First-principles data

With PBEsol, we obtain for the (010) surface of Co5NiGa6 in Cmmm (6.0 Å film) a calculated bandgap of 0.0 eV. With r2SCAN, we obtain for a Zn substitutional on In in Ca5In2 in #15 (substituted fraction x = 1/8) a D(E) averaged from about 0.4 eV below to about 0.4 eV above EF of 0.617 states/eV per atom. With HSE06, we obtain for Ni2CuSb(110) surface in #225 (10.4 Å thin film) (remark: doubtful: it includes the strain energy of another functional's geometry) a surface formation energy of 1.2 J/m2. With PBEsol, we obtain for Mg8Pt2Bi3 in #65 a lowest zone-centre optic mode frequency (negative when imaginary) of 26.10 1/cm. With r2SCAN, we obtain for a neutral In monovacancy (site 1 of 4) in In6N5As in #8 (calculated in a cell of 36 atoms) a mean radial displacement of the defect's first coordination shell (positive outward) of -0.299 Å and a maximum host-atom displacement of 2.208 Å. Calculations on Pd3AuBi6Sb2 in #148 with SevenNet-0 (machine-learned potential) yield a G_VRH of 7.66 GPa, a Young's modulus E in the Hill approximation of 22.15 GPa, an elastic constant C11 of 78.00 GPa, an elastic constant C12 of 65.70 GPa, an elastic constant C13 of 60.38 GPa and an elastic constant C33 of 86.24 GPa. With PBEsol, we obtain for a neutral Te monovacancy (site 6 of 10) in Ge2Bi2Te5 in #1 (calculated in a cell of 36 atoms) a mean radial displacement of the defect's first coordination shell (positive outward) of -0.094 Å and a maximum host-atom displacement of 1.125 Å. Calculations on Ti2Rh4Ni2B(101) surface in #139 (17.7 Å thin film) with r2SCAN+rVV10 yield an electron work function of 5.3 eV.